DFT results

Q: What does MACE-MPA-0 (machine-learned potential) give for lutetium at the scandium position (LuSc) in delafossite CuO<sub>2</sub>Sc [R-3m] (substituted fraction x = 1/7)?
A: The substitution energy is -0.27 eV.

Q: What does SevenNet-0 (machine-learned potential) give for Nb substituting for Zr in Zr4NiCu [I422] (1 in 16)?
A: The substitution energy is 0.31 eV.

Q: What does DFT-r2SCAN give for cobalt at the rhodium position (CoRh) (14-fold site) in B<sub>2</sub>FeRh<sub>5</sub>Sc<sub>2</sub> [P4/mbm] (substituted fraction x = 1/20) (remark: doubtful: it includes the strain energy of another functional's geometry)?
A: The substitution energy is 0.82 eV.

Q: What does DFT (LDA) give for thallium at the tin position (TlSn) (site 3 of 3) in Ge<sub>4</sub>Sn<sub>3</sub> [P-1] (substituted fraction x = 1/12) (remark: doubtful: it includes the strain energy of another functional's geometry)?
A: The substitution energy is 0.74 eV.

Task: estimate the DFT-PBEsol result for Zn substituting for Al in Fe7Al [I4/mmm] (1 in 4).
Answer: substitution energy 1.07 eV

Q: What does DFT-PBEsol give for phosphorus at the nitrogen position (PN) in hexagonal Co<sub>3</sub>N (substituted fraction x = 1/6)?
A: The substitution energy is 0.50 eV.

Q: What does DFT-HSE06 give for bismuth at the cadmium position (BiCd) in CdSe [Fm-3m] (substituted fraction x = 1/16) (remark: doubtful)?
A: The substitution energy is 0.51 eV.

Q: What does DFT-r2SCAN give for platinum at the tin position (PtSn) in stannite Cu<sub>2</sub>S<sub>4</sub>SnZn (substituted fraction x = 1/4)?
A: The substitution energy is 1.78 eV.

Q: What does PET-OMat-S (machine-learned potential) give for As substituting for S (site 4 of 4) in weissbergite (TlSbS2) [P-1] (1 in 16)?
A: The substitution energy is 1.44 eV.

Task: estimate the DFT (LDA) result for gallium at the magnesium position (GaMg) in MgNi<sub>2</sub>O<sub>4</sub> [I4<sub>1</sub>/amd] (substituted fraction x = 1/4) (remark: doubtful: it includes the strain energy of another functional's geometry).
Answer: substitution energy 1.17 eV

Q: What does optB88-vdW give for arsenic at the selenium position (AsSe) (3-fold site) in BiSb<sub>5</sub>Se<sub>2</sub>Te<sub>7</sub> [P3m1] (substituted fraction x = 1/6) (remark: doubtful: it includes the strain energy of another functional's geometry)?
A: The substitution energy is 0.87 eV.

Q: What does DFT (LDA) give for copper at the zinc position (CuZn) (site 1 of 3) in Cd<sub>5</sub>Se<sub>6</sub>Te<sub>2</sub>Zn<sub>3</sub> [R3m] (substituted fraction x = 1/9) (remark: doubtful: it includes the strain energy of another functional's geometry)?
A: The substitution energy is 1.28 eV.

Q: What does DFT-r2SCAN give for tellurium at the sulfur position (TeS) in BaS<sub>2</sub> [C2/c] (substituted fraction x = 1/16)?
A: The substitution energy is 0.75 eV.

Q: What does DFT-HSE06 give for sulfur at the phosphorus position (SP) in Cd<sub>3</sub>Cl<sub>3</sub>P [Pm] (substituted fraction x = 1/4) (remark: doubtful: it includes the strain energy of another functional's geometry)?
A: The substitution energy is 0.19 eV.

Q: What does SevenNet-l3i5+D3(BJ) (machine-learned potential) give for In substituting for Al in RuAl2 [Fddd] (1 in 32)?
A: The substitution energy is 1.64 eV.

Task: estimate the DFT-r2SCAN result for iron at the vanadium position (Fe<sub>V</sub>) in tetragonal LaO<sub>4</sub>V [I4<sub>1</sub>/amd] (substituted fraction x = 1/6) (remark: doubtful: two programs disagree under PBEsol).
Answer: substitution energy 6.08 eV